Simulation summary

r²SCAN gives $\mathrm{V_{B}}^{0}$ in rhodium monoboride (P6$_3$/mmc, no. 194) (supercell size: 32 atoms) a density of states within about 0.4 eV of the Fermi energy of 0.192 states/eV per atom. LDA predicts that $\mathrm{V_{Ni}}^{0}$ in Mg$_2$Ni$_3$B (R$\bar{3}$m, no. 166) (supercell size: 24 atoms) has a density of states within about 0.4 eV of the Fermi energy of 0.520 states/eV per atom. OFR2 predicts that B8 aluminum arsenide (remark: doubtful) has a density of states within about 0.4 eV of the Fermi energy of 0.258 states/eV per atom. HSE06 predicts that $\mathrm{V_{Y}}^{0}$ in Y$_2$IrNi (Fm$\bar{3}$m, no. 225) (supercell size: 32 atoms) has a density of states within about 0.4 eV of the Fermi energy of 0.396 states/eV per atom. HSE06 predicts that Ti$_4$GaC$_3$ MAX phase has a density of states within about 0.4 eV of the Fermi energy of 0.191 states/eV per atom. r²SCAN predicts that $\mathrm{V_{In}}^{0}$ (11-fold site) in LaAgIn$_5$ (P4/mmm, no. 123) (supercell size: 28 atoms) has a density of states within about 0.4 eV of the Fermi energy of 0.436 states/eV per atom. r²SCAN+rVV10 gives $\mathrm{Co_{Al}}$ (site 2 of 2) in Al$_4$Zr$_2$C$_5$ (C2/m, no. 12) (1/12 substitution) a density of states within about 0.4 eV of the Fermi energy of 0.225 states/eV per atom, an electron spin polarization in an energy window around E$_F$ of 4.69 %, a total spin magnetic moment of the cell of 2.486 μ_B and a maximum site-projected spin moment of 1.899 μ_B. r²SCAN+D3(BJ) predicts that $\mathrm{Mo_{Y}}$ (12-fold site) in YSi$_3$ (I4/mmm, no. 139) (1/8 substitution) has a density of states within about 0.4 eV of the Fermi energy of 0.402 states/eV per atom. HISS gives $\mathrm{Ag_{i}}^{0}$ in SrAg$_6$Zn$_6$ (C2/m, no. 12) (supercell size: 26 atoms) a density of states within about 0.4 eV of the Fermi energy of 0.248 states/eV per atom. HSE06 predicts that $\mathrm{Au_{Cu}}$ (site 3 of 3) in Sr$_5$Cu$_3$ (Fmmm, no. 69) (1/12 substitution) has a density of states within about 0.4 eV of the Fermi energy of 0.579 states/eV per atom. r²SCAN+rVV10 predicts that Re substituting for Hf (10-fold site) in Hf3Te2 (I4/mmm) (1 in 15) has a density of states within about 0.4 eV of the Fermi energy of 0.401 states/eV per atom. r²SCAN predicts that Sr$_3$Zn$_8$Ga$_3$ (C2/m, no. 12) has a density of states within about 0.4 eV of the Fermi energy of 0.379 states/eV per atom.